Computed values

## AlGaNAs in R3m
r2SCAN meta-GGA results
density of states within about 0.2 eV of the Fermi energy: 0.124 states/eV per atom

## V2Nb4C3 in C2/m
DFT (PBE) results
density of states within about 0.2 eV of the Fermi energy: 0.559 states/eV per atom

## In2SbBi in P2_1/m
PW91 results
density of states within about 0.2 eV of the Fermi energy: 0.274 states/eV per atom

## WVO4 in Cmmm
DFT (PBEsol) results
remark: not the ground state
density of states within about 0.2 eV of the Fermi energy: 0.550 states/eV per atom
spin polarisation of the electronic states near the Fermi level: 16.61 %
maximum atom-resolved spin moment: 1.305 Bohr magnetons

## Si5C4Ge in Imm2, -2.25% (001) biaxial strain, out-of-plane dimension fixed
DFT (PBEsol) results
density of states within about 0.2 eV of the Fermi energy: 0.100 states/eV per atom
strain energy per atom: 17.81 meV per atom
direction-averaged in-plane stress σ_ip (positive for tension): -10.48 GPa

## TcOsO6 in P4/mmm, pressure: 16 GPa
RPBE results
density of states within about 0.2 eV of the Fermi energy: 0.280 states/eV per atom

## CuCa2SbO4 in P4/mmm, pressure: 5 GPa
DFT (PBE) results
density of states within about 0.2 eV of the Fermi energy: 0.209 states/eV per atom

## VCrB7C in Pm
AM05 results
density of states within about 0.2 eV of the Fermi energy: 0.114 states/eV per atom

## MnFe4 in R-3m, pressure: 4.5 GPa
DFT (PBE) results
density of states within about 0.2 eV of the Fermi energy: 1.461 states/eV per atom
spin polarisation of the electronic states near the Fermi level: 4.70 %
maximum atom-resolved spin moment: 1.012 Bohr magnetons

## TiHf4C5 in R-3m
DFT (PBE) results
density of states within about 0.2 eV of the Fermi energy: 0.148 states/eV per atom

## Fe4CuNi2 in R-3m
WC results
density of states within about 0.2 eV of the Fermi energy: 1.054 states/eV per atom
spin polarisation of the electronic states near the Fermi level: -66.98 %
maximum atom-resolved spin moment: 2.708 Bohr magnetons

## Nb2TaZrN4 in Pmm2, -1% (001) biaxial strain
DFT (PBE) results
density of states within about 0.2 eV of the Fermi energy: 0.342 states/eV per atom

## TlRbYb2S2Se2 in R3m
RPBE results
remark: doubtful
density of states within about 0.2 eV of the Fermi energy: 0.787 states/eV per atom

## TiZrHfN3 in P3m1, +1% (0001) biaxial strain, out-of-plane dimension fixed
DFT (PBE) results
density of states within about 0.2 eV of the Fermi energy: 0.351 states/eV per atom

## AuCuO2 in P-3m1
DFT (PBE) results
density of states within about 0.2 eV of the Fermi energy: 0.925 states/eV per atom
Fermi velocity averaged over the Fermi surface: 2.147 10⁵ m/s

## InBNAs in P3m1, pressure: 1 GPa
r2SCAN+rVV10 results
density of states within about 0.2 eV of the Fermi energy: 0.356 states/eV per atom

## NiPtSi2 in Pmc2_1
DFT-LDA results
density of states within about 0.2 eV of the Fermi energy: 0.256 states/eV per atom

## Bi2Cd in I4_122
DFT (PBE) results
remark: doubtful
density of states within about 0.2 eV of the Fermi energy: 0.123 states/eV per atom

## PbSiGe2 in P-4m2
DFT-LDA results
remark: doubtful
density of states within about 0.2 eV of the Fermi energy: 0.097 states/eV per atom

## MoW3 in P2/m, -0.8% (100) biaxial strain
DFT (PBE) results
density of states within about 0.2 eV of the Fermi energy: 0.493 states/eV per atom
Fermi velocity averaged over the Fermi surface: 7.298 10⁵ m/s
strain energy per atom: 3.319 meV per atom
direction-averaged in-plane stress σ_ip (positive for tension): -4.189 GPa

## NbHfCN in R3m, -1.5% strain applied along the [1-100] axis
DFT (PBE) results
density of states within about 0.2 eV of the Fermi energy: 0.334 states/eV per atom
Fermi velocity averaged over the Fermi surface: 6.605 10⁵ m/s
strain energy per atom: 3.481 meV per atom
σ (uniaxial, tension positive): -6.510 GPa

## B2 TiCo in Pm-3m
DFT-LDA results
density of states within about 0.2 eV of the Fermi energy: 1.331 states/eV per atom
Fermi velocity averaged over the Fermi surface: 3.236 10⁵ m/s
maximum atom-resolved spin moment: 0.000 Bohr magnetons

## PtIrNbW in Pmm2, at the lattice parameters of WMoIrPt
rSCAN results
density of states within about 0.2 eV of the Fermi energy: 0.641 states/eV per atom
Fermi velocity averaged over the Fermi surface: 4.693 10⁵ m/s

## TiHfN2 in P4/mmm, pressure: 5 GPa
WC results
density of states within about 0.2 eV of the Fermi energy: 0.383 states/eV per atom
Fermi velocity averaged over the Fermi surface: 7.802 10⁵ m/s